First-principles data

Within transition-state theory on optB88-vdW//r2SCAN+rVV10 (no better than guessing on published processes), the initial uptake of Mo(C6H6)2 after the inhibitor aniline (100 Pa; a full layer wherever it stays) on bare (100) face of TiN vs. amorphous SiO2 with 4.1 OH per nm² (precursor pressure of 10 Pa) (remark: r2SCAN+rVV10 missed its lab check on sticking probabilities; first steps on ideal surfaces, not a film's selectivity; one patch of a glass that a learned potential made; the limits are for a further step that takes 1 s or no time; the slab has a lower form; this approach missed its lab check on selectivity; uptake on SiO2 may be too low; uptake on TiN(100) is rough) is found to have a lower end of the estimated range of log10 of the TiN(100) versus SiO2 uptake-rate ratio at 150 °C of -45.5, a lower end of the estimated range of log10 of the TiN(100) versus SiO2 uptake-rate ratio at 250 °C of -37.1, a lower end of the estimated range of log10 of the TiN(100) versus SiO2 uptake-rate ratio at 350 °C of -31.1, an upper limit of log10 of the uptake rate on TiN(100) over that on SiO2 at 150 °C of -42.1, an upper limit of log10 of the uptake rate on TiN(100) over that on SiO2 at 250 °C of -31.4 and an upper limit of log10 of the uptake rate on TiN(100) over that on SiO2 at 350 °C of -24.1.